Computed values

Crystal, Space group, Method, C11 [GPa], C12 [GPa], C13 [GPa], C33 [GPa], C44 [GPa]
hexagonal SrAg4In6 intermetallic, P-6m2, r2SCAN, 75.5, 57.4, 45.6, 81.0, 19.0